First-principles data

DFT (PBEsol) run on Rb2Sc2Sb2S (I4/mmm), on the lattice of Rb2Sc2Bi2S finished: N(E) within ~0.2 eV of EF = 0.273 states/eV per atom
DFT (PBEsol) run on V3PdCu (I4mm), +1.5% biaxial strain in the (001) plane finished: N(E) within ~0.2 eV of EF = 0.873 states/eV per atom, strain energy = 4.118 meV atom⁻¹, average of the two in-plane principal stresses (tension taken as positive) = 3.535 GPa
hybrid DFT (HSE06) run on IrHgS4 (P2/m) finished: N(E) within ~0.2 eV of EF = 0.405 states/eV per atom
DFT (r2SCAN) run on NdPt2Zn3 (P6/mmm) (remark: doubtful) finished: N(E) within ~0.2 eV of EF = 0.858 states/eV per atom, spin polarization near the Fermi level = 50.27 %
DFT (r2SCAN) run on zirconium niobium tungsten nitride Zr2NbWN4 (C2/m, #12) finished: N(E) within ~0.2 eV of EF = 0.311 states/eV per atom
LAK run on Al2Cu2Hf2IrPt (P-4m2, #115) finished: N(E) within ~0.2 eV of EF = 0.456 states/eV per atom
DFT (PBEsol) run on PtFe4Ni3 (C2), +4.5% uniaxial strain along [100], other dimensions held finished: N(E) within ~0.2 eV of EF = 0.961 states/eV per atom, spin polarization near the Fermi level = -61.08 %, largest local spin magnetic moment μ_spin = 2.745 μB, strain energy = 24.23 meV atom⁻¹, σ_uniaxial (tensile > 0) = 13.70 GPa
DFT (PBEsol) run on LaLi3Al2 (P6/mmm) finished: N(E) within ~0.2 eV of EF = 0.717 states/eV per atom